According to DFT (r2SCAN), CaBO3H (P2_1, No. 4) has an electron effective mass m_n* (density of states) of 0.54 m0, a conduction-band effective DOS at 300 K of 1e+19 per cm³, a CB1–CB2 separation of 0.82 eV, an effective mass of holes of 2.3 m0, a m*_DOS,h of 3.4 m0 and an effective density of states in the valence band at 300 K of 1.5e+20 per cm³.